{"formula": "amorphous-phase InGaZnO4", "case": "Zn atom (bonded to 4 O; 3.17 Å from the defect) at an O vacancy (charge +2; the missing O was bonded to 2 In and 2 Zn; nearest metals Zn at 2.0 Å, In at 2.2 Å, In at 2.5 Å, Zn at 2.6 Å and Ga at 3.1 Å)", "xc": "HSE06 on r2SCAN geometries", "remark": "such values missed their lab check; a learned potential made the glass; includes a lasting rearrangement of the glass", "quadrupole coupling C_Q of ⁶⁷Zn [MHz]": -33.5}